Simulation summary

When an Ir2Pt(100) slab (I4/mmm) (t_film = 9.6 Å) is calculated with optB86b-vdW, the work function is 5.2 eV. When a Co2Ni2Ru3(0001) slab (R-3m) (t_film = 14.3 Å) is calculated with DFT-PBEsol, the work function is 4.9 eV. When a La2Mg5Y(110) slab (I4/mmm) (t_film = 12.9 Å) is calculated with DFT-PBEsol, the work function is 3.4 eV. We ran PBEsol+D3(BJ) on the (10-11) surface of Bi (P63/mmc) (7.7 Å film) and found that its work function is 4.0 eV. When Bi (rhombohedral, R-3m) is measured, the work function is 4.34 eV. We ran DFT-PBEsol on a (110)-cut slab of CoGaGe (≈10-Å-thick layer with the outermost Co substituted by Ni, indices in the ordered crystal's lattice basis) and found that its work function is 4.7 eV. We ran HISS on the (100) surface of CaMnIrGe2 (I-4m2) (4.0 Å film) and found that its work function is 3.6 eV. We ran HSEsol on the (10-10) surface of Zr3RhCo2Ga3 (P-62m) (12.0 Å film) and found that its work function is 4.1 eV. When a Br-on-Se substitution (next to 3 Ta) in a sheet of CSe2TaV (Br doping level: 12.5%) is calculated with DFT-PBEsol (remark: doubtful), the work function is 4.4 eV. We ran DFT-PBEsol on a Ca4InPd(001) slab (C2/c) (t_film = 5.6 Å) and found that its work function is 2.8 eV. We ran HISS+SOC on a (10-10)-cut slab of NiRu2Sc3Sn3 (≈13-Å-thick layer with the outermost Sc substituted by Ti, indices in the ordered crystal's lattice basis) and found that its work function is 4.5 eV. We ran r2SCAN+rVV10 on a Mo4Zr(100) slab (I4/m) (t_film = 14.3 Å) and found that its work function is 4.4 eV. When a Si6Ti2V(001) slab (C222) (t_film = 19.4 Å) is calculated with TASK, the work function is 3.2 eV. When a Cu2LaNi(001) slab (P-1) (t_film = 18.0 Å) is calculated with DFT-HSE06, the work function is 3.7 eV. When an Al3Au2Hf2IrZr(010) slab (Amm2) (t_film = 5.8 Å) is calculated with DFT-PBEsol, the work function is 3.7 eV. We ran DFT-r2SCAN on the (10-10) surface of CoPdSb2 (P-3m1) (10.3 Å film) and found that its work function is 4.7 eV. When a CHfNTa(11-20) slab (P3m1) (t_film = 6.2 Å) is calculated with DFT-HSE06, the work function is 3.8 eV.